Computed values

ZnBe₄Se₅ in R3m, temperature: 300
functional: Boltzmann equation in PET-MAD, on a structure that the potential relaxed and DFT didn't
proportion of lattice thermal conductivity due to interband phonon tunnelling at 300 K (Boltzmann transport, machine-learned interatomic potential): 0.47 %
MLIP-BTE ratio of four-phonon to total scattering for heat-conducting modes at T = 300 K: 8.1 %
phonon mean free path at 50% cumulative lattice thermal conductivity at 300 K (BTE, machine-learning potential): 88.2 nm
MLIP lattice thermal conductivity in the a direction at 300 K from the phonon BTE: 39.15 W/m·K
BTE-calculated LTC along the b axis at 300 K using a machine-learning force field (MLFF): 39.15 W/m·K
c-axis lattice thermal conductivity at 300 K from the Boltzmann transport equation with a machine-learned potential: 18.33 W/m·K

MgTi₂WN₄ in P6₃/mmc
functional: DFT-r2SCAN
largest site-resolved magnetic moment: 0.46 μB
saturation magnetization: 0.00 T
abs(P(EF)): 0.00 %
ferromagnetic stabilization energy relative to the lowest competing magnetic order: -11 meV per magnetic atom

Ba4Si4C3 in P21, (021) surface
functional: DFT-r2SCAN
remark: perhaps lowered by a distortion
E_surf: 0.53 J/m²

PdPt2P6 in Pnnm
functional: r²SCAN+rVV10
mass density: 7.88 g/cm3
decomposition energy ΔEd (compound minus competing phases): 60 meV per atom
E_coh: 4.85 eV/atom
total density of states (TDOS) at EF: 0.03 per eV per atom

V2WO8 in Pmmn
functional: r²SCAN+U
average volume per atom: 12.9 Å^3/atom

CaCeAs₂ in R3̄m
functional: DFT-HSE06
computed minimum vertical gap between the valence and conduction bands: 1.54 eV

HfTaPt₄ in Amm2
functional: DFT-r2SCAN
magnetic moment per atom: 0.00 Bohr magnetons per atom

Li₅Mg₂Cu₄Ge₄ in F4̄3m
functional: r²SCAN+rVV10, from the optical spectrum
Drude plasma frequency: 5.27 eV

GaGe in F-43m
functional: DFT-r2SCAN
average volume per atom: 23.3 Å^3/atom

SnAs2 in Pbam, temperature: 900, bands: hse06, carriers: electrons, doping: 19
functional: strained cells' stresses (r²SCAN+rVV10)
longitudinal modulus used as AMSET input: 43 GPa

SrNi7Co6O18 in P-1
functional: r²SCAN+U
average volume per atom: 9.7 Å^3/atom

Hf₄Zr₆Rh₉AuPb₂Bi₈ in P4̄
functional: DFT-r2SCAN
magnetic moment per atom: 0.00 Bohr magnetons per atom